## Hf3As3Te [I-43m]
r2SCAN meta-GGA results
shear modulus: 57 GPa
Young's modulus: 139 GPa

## silver niobium oxide Ag3Nb4O12 [R-3]
r2SCAN meta-GGA results
volume: 13 Å³ per atom

## copper gallium aluminum oxide CuGaAlO4 [P4122], (112) surface
r²SCAN+U results
surface energy: 1.4 J/m²

## V-Mn-Rh-Ir compound V2Mn7Rh2Ir8 [Immm]
r2SCAN meta-GGA results
net moment: 0.0 μB per atom

## Ta2Te2O11 [C2/c]
r2SCAN meta-GGA results
density: 7.47 g/cm³
energy above competing phases: 3 meV/atom
cohesive energy: 5.38 eV/atom

## platinum tin telluride PtSn4Te2 [P-3m1]
r2SCAN meta-GGA results
net moment: 0.0 μB per atom

## Hf6TiN8 [Fm-3m]
DFT (PBEsol) results
calculated band gap: 0.0 eV

## potassium calcium iodide K4CaI6 [R-3c]
r²SCAN+rVV10 results
volume: 41 Å³ per atom

## WO2 [P63/mmc]
QSGW with the vertex results
band gap by QSGW with the vertex: 2.13 eV
least direct gap by QSGW with the vertex: 2.68 eV

## Rb2K4Mg3Si3Te6Se6 [C2]
r²SCAN+rVV10 results
energy of formation: -1.0 eV per atom

## SnGeO2F4 [P-1]
r²SCAN+rVV10 results
density: 5.31 g/cm³
energy above competing phases: 76 meV/atom
cohesive energy: 4.37 eV/atom

## platinum aluminum silicide PtAlSi [F-43m], (110) surface
r2SCAN meta-GGA results
surface energy: 1.5 J/m²

## Cs3AsSe4 [Pnma], start: r²SCAN
GW (G0W0 from r²SCAN) results
calculated band gap: 3.4 eV

## La4PdCu2Si3HCl [R3m]
DFT (PBEsol) results
bulk modulus: 76 GPa

## Lu-Ta-Re-Os compound LuTa3Re3Os [R-3m]
r2SCAN meta-GGA results
net moment: 0.0 μB per atom

## V36Au12C25 [Cm]
r2SCAN meta-GGA results
net moment: 0.0 μB per atom

## Ba2Sr4Cr2Ge3WO18 [P-3m1]
r2SCAN meta-GGA results
net moment: 0.0 μB per atom

## Pd-Be-Al compound Pd8Be7Al [Pm-3m], spin-restricted
r2SCAN meta-GGA results
density: 8.45 g/cm³
cohesive energy: 4.53 eV/atom
states at Fermi level: 0.443 per eV per atom

## MoTeSe [P-3m1], (0001) surface
r²SCAN+D4 results
surface energy: 0.2 J/m²

## Zn2Ta3O5N3 [Cmc21]
DFT (PBEsol) results
volume: 12 Å³ per atom

## Bi3O4I [P2/c]
HSE06 hybrid DFT results
calculated least direct gap: 3.28 eV
calculated band gap with spin-orbit coupling: 2.71 eV

## tantalum molybdenum sulfide Ta2MoS6 [P63/mcm], (0001) surface
r2SCAN meta-GGA results
surface energy: 0.0 J/m²

## ScSeCl [Pmmn], (001) surface
r²SCAN+D4 results
ionization potential: 6.3 eV

## CsGaS2-mC64 [C2/c]
r2SCAN meta-GGA results
volume: 29 Å³ per atom

## ruthenium gallium arsenide Ru2GaAs [P21]
r²SCAN+rVV10 results
calculated band gap: 0.1 eV

## Tl4SeCl2 [I-42d], (301) surface
r²SCAN+rVV10 results
surface energy: 0.3 J/m²

## PbCu16Cd8Si8Te7S24 [Cm]
r²SCANh results
net moment: 0.0 μB per atom

## Ni-Tl-Pb-Bi compound Ni4TlPb4Bi8 [P21]
r2SCAN meta-GGA results
energy of formation: 0.0 eV per atom

## RbSc3O5 [R32]
r2SCAN meta-GGA results
density: 4.07 g/cm³
energy above competing phases: 57 meV/atom
cohesive energy: 6.41 eV/atom

## barium cobalt oxide BaCoO2 [P3121]
r²SCAN+U results
density: 5.63 g/cm³
energy above competing phases: -2 meV/atom

## samarium platinum germanide SmPt2Ge2 [P4/nmm], (100) surface
r2SCAN meta-GGA results
work function: 4.3 eV

## iridium zinc gallium silicide Ir4Zn2GaSi [R-3m]
r2SCAN meta-GGA results
net moment: 0.0 μB per atom